DFT results

We ran GGA-PBEsol on BiCo₃InS₂ (space group R-3m, #166) and found that its lattice parameter along the a axis is 5.348 Å, its lattice constant c is 13.23 Å, its mass per unit volume is 8.585 g cm⁻³, its average distance from each atom to its closest neighbor is 2.301 Å, its shortest center-to-vertex distance in the In coordination polyhedron is 2.692 Å and its longest In bond length in the first coordination shell is 2.692 Å.